First-principles data

Crystal  Space group  System  Theory  Remark  Result
wurtzite aluminum nitride  -  gold replacing aluminum, charge -1, spin 1/2, about C3v symmetry, nucleus: N with 4 Al at 1.88 to 1.91 Å, 4.78 Å from the atom with the most spin, mean of 3 alike  HSE06 hybrid DFT  -  net p spin on the atom (in its PAW sphere) 0.010 electrons
a C dangling bond (backed by three Si) with added O near the interface of SiO2 on the polar faces of 4H-SiC  -  0.9 Å into the 4H-SiC from interface 2, the C face, (000-1), of 4H-SiC against SiO2  TASK  one site in one model; shallow levels aren't counted; a lower structure may be missing; the passivant also bonds to other atoms  stable charge with the Fermi level at the VBM of 4H-SiC 1 e; stable charge with the Fermi level at the CBM of 4H-SiC -1 e
wurtzite AlN(0001) sandwiched between short-circuited Ru(0001) electrodes  -  8 cation planes thick, hcp Ru strained to fit the film, abrupt single-domain model, with 2/3 N added for each outermost cation at its top interface, polarized toward the top interface  TASK on r2SCAN+rVV10 geometries  not checked against measurements; sensitive to the k-mesh in the reference capacitor  shift of the top interface's electron barrier from the stoichiometric interface's -0.17 eV
monoclinic ZrO2  P21/c  N on O's site next to Ta on Zr's site, charge +1, spin 1/2, on the O site with 3 Zr at a mean 2.09 Å, about C1 symmetry, nucleus: O with 1 Ta at 1.93 Å and 2 Zr at 2.17 to 2.24 Å, 2.67 Å from the atom with the most spin  PBEsol on HSE06 geometries  this charge is never the stable one  isotropic ¹⁷O hyperfine coupling a -11.7 MHz; axial ¹⁷O hyperfine coupling b (A∥ = a + 2b) -11.8 MHz; quadrupole coupling eQVzz/h of ¹⁷O -1.41 MHz; net spin on the atom (in its Voronoi cell) 0.075 electrons
wurtzite GaN  P63mc  Sc on Ga's site next to interstitial N, charge 0, spin 1/2, about C1 symmetry, nucleus: Ga with 4 N at 1.84 to 1.93 Å, 1.84 Å from the atom with the most spin  HSE06 hybrid DFT  the isotropic part lacks core polarization  isotropic ⁶⁹Ga hyperfine coupling a -69.2 MHz; axial ⁶⁹Ga hyperfine coupling b (A∥ = a + 2b) 1.64 MHz
Al3Ru2  No. 139  freestanding 1.86-nm-thick (101)-oriented thin film, 31 atomic planes thick, aluminum outermost on each side, initially 0.58 Å from the aluminum plane beneath  RPBE on rescaled r2SCAN geometries  not checked against measurements  excess energy over the bulk crystal (0 K, surplus atoms referred to Al metal) 0.143 eV/atom; excess energy per nominal surface area (0 K, surplus atoms referred to Al metal) 1.54 J/m²
polar Pca2₁ phase of HfO2 with 12.5 cat.% Al and 6.25 cat.% W  -  zero stress, single Hf26Al4W2O64 SQS, single domain, axis 1 ∥ long axis, axis 3 ∥ P (fluorite reference)  DFT (PBEsol)  not checked against measurements  piezoelectric constant d33 -3.4 pm/V; piezoelectric constant d31 -14.8 pm/V; piezoelectric constant d32 -2.9 pm/V; piezoelectric constant d15 -14.7 pm/V; piezoelectric constant d24 7.7 pm/V; piezoelectric constant d33,f of a clamped film (along c) -6.20 pm/V
TiSi2(C54)(001), rearranged from the bare surface, at 7.7 adsorbed O per nm²  -  removal of one surface atom as Ti(g), 1.57 nm² surface cell  r2SCAN+rVV10  not checked against measurements; a rebuilt layer, which a real surface needn't reach; an upper bound  removal energy (at the easiest site found, with any ligands taken from the surface) 6.98 eV
bare Al(111)  -  reaction AlMe2* → AlMe* + Me* (further dissociation; following AlMe3 → AlMe2* + Me*; the grafted Al is bonded to two Al of the surface), 1.10 nm² cell  rev-vdW-DF2//r2SCAN+rVV10  not checked against measurements  reaction energy 0.14 eV
amorphous phase of As2Se3  -  reaction As-As + HF → As-F + H-As of one molecule with one As-As bond, representative site, As–As bond 2.51 Å, attacked As bound to 2 Se and 1 As, leaving As bound to 2 Se and 1 As at 94° and 101° to the bond  rev-vdW-DF2 on r2SCAN+rVV10 geometries  the same calculation in r2SCAN+rVV10 missed its lab check on reaction energies; a learned potential made the glass  reaction energy (from the free gas and the empty glass, negative if favourable) 0.73 eV
V_N defect in the interface region of SiO2 on GaN(1-100)  -  interface 2, 1.8 Å into GaN, 4×Ga coordination  HSE06 hybrid DFT  one site in one model; the defect moves or rebonds away from this site; its rebonding leaves an atom further out short of a bond; not converged with the cell's size; a charge may be bound only by the small cell; this method missed its lab check  effective correlation energy U (charge +2) -1.41 eV
MoF5 adsorbed on a silicon-terminated Mo3Si(110) slab precovered with 5.2 iodine atoms per nm²  -  surface cell area 1.35 nm²  rev-vdW-DF2  -  shortest bond from adsorbate Mo to surface Mo 2.50 Å; shortest bond from adsorbate Mo to surface Si 2.88 Å; shortest bond from adsorbate F to surface Mo 2.10 Å; shortest bond from adsorbate F to surface Si 1.72 Å; longest Mo-F bond length within the adsorbate 2.23 Å
a Si dangling bond (backed by two Si and one O) with added S near the interface of HfO2/SiO2 on Si(001)  -  0.5 Å into the Si from interface 4, the lower (001) face of Si against SiO2  TASK  one site in one model; one charge is only metastable; a lower structure may be missing; the passivant also bonds to other atoms; its rebonding leaves an atom further out short of a bond; its depth differs with its charge; the same calculation in HSE06 missed its lab check  transition level above valence band of Si (0/-1) -0.35 eV
hydroxylated monoclinic HfO2(-111) surface (2.3 terminal OH/nm², 2.3 bridging OH/nm²)  -  O atom (in C4H13N2OZr; bonded to H and Zr) of the adsorbed product of the step O-Zr(NMe2)3* + H2O → O-Zr(NMe2)2(OH)* + HNMe2 (earlier: Zr(NMe2)4 binds at O-H and loses NMe2 as HNMe2), at a coverage of 0.76/nm²  PBEsol ΔSCF on r2SCAN+rVV10 geometries  not checked against measurements; the product may have lower forms  core-level O 1s binding-energy shift (relative to O bonded to 2 H in gaseous H2O) -3.24 eV
cubic boron nitride  -  carbon replacing nitrogen complexed with a nitrogen-site vacancy, charge -1, spin 1/2, about Cs symmetry, nucleus: B with 4 N at 1.55 to 1.57 Å, 4.5 Å from the atom with the most spin  DD-PBE0 on HSE06 geometries  -  isotropic ¹¹B hyperfine coupling a 7.55 MHz; axial ¹¹B hyperfine coupling b (A∥ = a + 2b) 0.85 MHz; quadrupole coupling eQVzz/h of ¹¹B -0.24 MHz; net spin on the atom (in its Voronoi cell) 0.006 electrons
reaction Ru(C6H6)(chd)* → Ru(C6H6)* + chd* on Al-terminated RuAl(100) precovered with 6.2 CH3 per nm²  -  1.61 nm² cell, chd: 1,3-cyclohexadiene  r2SCAN+rVV10//rev-vdW-DF2  the same calculation in rev-vdW-DF2 missed its lab check on clean surfaces' barriers; the path may rise further; only an estimate, as no saddle converged; further bonds break past the saddle  activation barrier from the adsorbed reactant 4.47 eV; energy of the transition state relative to the gas-phase reactant 3.58 eV
β-silicon nitride  No. 176  technetium replacing silicon, overall spin moment 1 μB when the defect charge is 0, 0 μB when it is -1  HISS  such values missed their lab check  emission width at 0 K (electron capture at charge 0) 0.53 eV; emission width at 0 K (hole capture at charge -1) 0.53 eV
copper  No. 225  brittle cleavage along a (100) sheet of As solutes occupying Cu lattice sites, arsenic sheet concentration 3.92/nm², equivalent to 1 in every 4 primitive planar cells, neutral supercell, split at an interlayer distance of 1.79 Å and then relaxed, As on the exposed face  r2SCAN meta-GGA  -  Bader charge of As -0.39 e; shortest As-Cu distance 2.536 Å; height of As above the outermost host atom 0.22 Å
amorphous In-Ga-Zn oxide (In:Ga:Zn = 1:3:6)  -  O atom (bonded to 1 In, 1 Ga and 1 Zn at 1.84 to 2.12 Å) (the lower in coupling of 2 such), defect-free, quenched sample 5  LAK on r2SCAN geometries  such values missed their lab check; a learned potential made the glass  quadrupole coupling C_Q of ¹⁷O 4.64 MHz
germanium-I  -  carbon on a lattice site complexed with gallium on a lattice site, at the experimental lattice parameters, charge state -1, C_3v symmetry  DFT (PBEsol)  -  mean distance from C to 3 Ge neighbours (for the defect's C, 64-site cell, one k-point) 2.077 Å
gas-phase dissociative ionization e⁻ + NbCl4(NHtBu) → NbCl4⁺ + NHtBu + 2 e⁻  -  -  B2GP-PLYP-D3(BJ)//ωB97X-D3(BJ)  not checked against measurements  thermochemical threshold energy at 0 K 10.51 eV
Mo_Al defect near the amorphous Al2O3/1L MoS2 interface  -  distance to interface 1 = 2.3 Å, in a-Al2O3, O coordination number 4  TASK  one site in one model; the glass itself may hold the carrier; includes a wider rearrangement of the stack; not converged with the cell's size; the same calculation in HSE06 missed its lab check  transition level above valence band of monolayer MoS2 (+3/+2) 0.57 eV
Al3Ni2  No. 164  freestanding 1.2-nm-thick (11-20)-oriented thin film, thickness of 6 atomic planes  r2SCAN meta-GGA  not checked against measurements  excess energy over the bulk crystal (0 K) 0.263 eV/atom; excess energy per nominal surface area (0 K) 1.88 J/m²
reaction Sc(MeCp)2* → Sc(MeCp)* + (MeCp)* on Sc/Si-terminated ScSi(010) (axes c < a < b)  -  -  harmonic transition-state theory on RPBE//rev-vdW-DF2  a much lower path may exist; DFT didn't follow the whole path  log10 of the forward rate constant in s⁻¹ (200 °C) -1.0; log10 of the forward rate constant in s⁻¹ (300 °C) 1.5; log10 of the forward rate constant in s⁻¹ (400 °C) 3.2; log10 of the backward rate constant in s⁻¹ (300 °C, per site at unit coverages) 6.9
fluorinated wurtzite ZnO(10-10), with 11.9 F per nm²  -  reacted WF6 (split into F5W (on O and Zn) and F (on Zn)), coverage 0.75 per nm²  r2SCAN on r2SCAN+rVV10 geometries  the surface is metastable, as it has a lower form; other products may be lower  shift of the vacuum level by the adsorbate (relative to the adsorbate-free surface) -0.12 eV
Ta(OH)2F3 + H2O → Ta(OH)3F2 + HF (gas-phase protonolysis)  -  -  CCSD(T)//ωB97X-D3(BJ)  the same calculation in ωB97M-V missed its lab check on activation energies; the saddle lies below the separated products; its basis overbinds saddles with such heavy atoms, so the barrier is probably too low  activation enthalpy at 298 K (from separated reactants, singlet path) 10.9 kJ/mol
tetragonal (P42/nmc) HfO2 with Tb on 18.8% of the cation sites and compensating vacancies on 4.69% of the O sites  -  stress-free, one quasi-random Hf26Tb6O61 cell  r2SCAN+rVV10  the tetragonal cell is distorted, and is tetragonal only on average; nearer to cubic than to tetragonal  density 10.112 g/cm³; effective polar phonon frequency 238 cm-1
platinum dialuminide  No. 225  vacancy-assisted chromium migration, substitutional on the Al site, paired with V_Al  optB86b-vdW on r2SCAN geometries  the same calculation in r2SCAN missed its lab check  activation energy of diffusion at a fixed vacancy concentration 0.92 eV
interstitial H in amorphous In-Zn oxide (In:Zn = 1:2)  -  156-atom sample no. 6, Fermi level at the conduction band minimum, against ½H2  HSE06 (relaxed in HSE06)  a learned potential made the glass; the activation energy is too high, to judge by measurements  lowest formation energy plus long-range migration barrier (charge +1) 0.11 eV
Pd2Si  P-62m  dissolved In, rich limits set by the pure elements or spontaneous vacancies, ignoring other compounds  r2SCAN meta-GGA  not checked against measurements  equilibrium activation energy of diffusion as an interstitial, from its most stable site (Pd-rich) 4.89 eV; equilibrium activation energy of diffusion as an interstitial, from its most stable site (Si-rich) 3.06 eV
rutile stannic oxide  No. 136  mercury replacing tin, charge 0, spin 1, about D2h symmetry, nucleus: Sn with 6 O at 2.04 to 2.07 Å, 3.75 Å from the atom with the most spin, mean of 4 alike  DD-PBE0 on HSE06 geometries  the isotropic part lacks core polarization  isotropic ¹¹⁹Sn hyperfine coupling a 40.0 MHz; axial ¹¹⁹Sn hyperfine coupling b (A∥ = a + 2b) -2.28 MHz
reaction RhCl(CO)2* → RhCl(CO)* + CO* on Si-terminated MnP-type RhSi(011) (axes b < a < c) precovered with 7.6 Cl per nm²  -  surface cell area 1.58 nm²  harmonic transition-state theory on rev-vdW-DF2  this method missed its lab check on clean surfaces' barriers; the layer rearranges into a higher form than its reference, and a lower one may exist; any barrier to entering the layer is left out; may be too fast, as any rise to the separated fragments isn't counted  log10 of the reaction probability per collision from the gas (300 °C, if the layer doesn't block it) 0.0